Calculations on CsCdZn<sub>3</sub>Ga<sub>3</sub>Al<sub>2</sub>Te<sub>3</sub>Se<sub>9</sub> (010) (P1, No. 1) with r2SCAN+rVV10 (remark: may be polar) yield a surface energy γ of 0.72 J/m². Calculations on Cu2Al2Te3S (C2) with r2SCAN+rVV10 yield a formation enthalpy of -0.51 eV atom⁻¹. With r2SCAN+D4, we obtain for Bi<sub>2</sub>Ge<sub>3</sub>Se<sub>6</sub> (Cm, No. 8) a crystal density of 6.46 g cm⁻³ and an energy above the convex hull of competing phases of 39 meV/atom. With r2SCAN meta-GGA, we obtain for Sr<sub>3</sub>Nb<sub>4</sub>O<sub>12</sub> (Pnma, No. 62) a net magnetic moment μ of 0.00 μ_B/atom.